Pt$_{2}$In$_{3}$ in P$\bar{3}$m1, Rh-on-Pt substitution, 1 in 12 by r²SCAN => lattice constant a 4.562 Å, lattice constant c 5.576 Å, mean distance from the doped site to its 11 nearest neighbours 2.879 Å, change in volume per atom -0.402 %
Mo$_{2}$CSi in P$\bar{6}$m2, Nb-on-Mo substitution, 1 in 18 by r²SCAN => lattice constant a 2.982 Å, lattice constant c 6.524 Å, mean distance from the doped site to its 3 nearest neighbours 2.237 Å, change in volume per atom 0.639 %